When a single copper adatom on W(110) whose surface layer is a quarter Ru is calculated with PBEsol (remark: the same calculation in r2SCAN+rVV10 missed its lab check on metal adatoms; the added element's arrangement is assumed), the Ead, free-atom reference (negative for exothermic adsorption) is -3.876 eV. We ran rev-vdW-DF2 on a single Ni adatom on bare NiSi(010), in the setting Pnma, whose b is the shortest axis (remark: the same calculation in r2SCAN+rVV10 missed its lab check on metal adatoms; the program warned about an electronic state; the thin slab distorts; the surface is metastable, as it has a lower form) and found that its Ead, free-atom reference (negative for exothermic adsorption) is -5.421 eV. When a single Ru atom adsorbed on a pseudomorphic Nb bilayer on Mo(110) is calculated with RPBE (remark: the same calculation in r2SCAN+rVV10 missed its lab check on metal adatoms; the added element's arrangement is assumed), the Ead, free-atom reference (negative for exothermic adsorption) is -5.501 eV. We ran r2SCAN+rVV10 on one Ir adatom on H-terminated Ru(0001) with H in every fcc hollow (remark: this method missed its lab check on metal adatoms; the adatom is metastable, as it's lower once it enters or rearranges the surface) and found that its Ead, free-atom reference (negative for exothermic adsorption) is -4.572 eV. When a single Mo adatom on Cu(100) with Pt in a quarter of its top layer is calculated with r2SCAN+rVV10 (remark: this method missed its lab check on metal adatoms; functionals disagree on its spin; the added element's arrangement is assumed), the Ead, free-atom reference (negative for exothermic adsorption) is -3.015 eV. We ran HSE06+D3(BJ)//r2SCAN+rVV10 on a single Cl adatom on monolayer MoS2 (remark: not checked against measurements) and found that its Ead, free-atom reference (negative for exothermic adsorption) is -0.802 eV. When a lone Ir ad-atom on Ag(111) is calculated with r2SCAN+rVV10 (remark: this method missed its lab check on metal adatoms), the Ead, free-atom reference (negative for exothermic adsorption) is -3.283 eV. When a single Cu atom adsorbed on a pseudomorphic Nb bilayer on Ta(110) is calculated with r2SCAN+rVV10 (remark: this method missed its lab check on metal adatoms; the added element's arrangement is assumed), the Ead, free-atom reference (negative for exothermic adsorption) is -3.759 eV.